With PET-OMAD-S (machine-learned potential), we obtain for a neutral missing Zr atom in AsLaZr (P4/nmm) (pure-element reservoirs, 24-atom supercell) a defect formation energy of 1.31 eV.
Calculations on a (0001)-oriented film of CuPd3 (around 9 angstroms thick, outermost copper swapped out for gold) with AM05 yield a density of states within about 0.2 eV of the Fermi level of 1.260 states/eV per atom.